First-principles data

Calculations on Cu2CdSnTe2S2 (space group C2) with r2SCAN meta-GGA yield a volume of 25.4 Å³ per atom.

Calculations on TaFeP (space group Pnma) with r2SCAN+rVV10 yield a volume of 12.3 Å³ per atom.

With r2SCAN meta-GGA, we obtain for Y2CuGe (space group Amm2) a volume of 22.6 Å³ per atom.

With r2SCAN meta-GGA, we obtain for Sc3ZrO6 (space group P2_1/m) a volume of 11.1 Å³ per atom.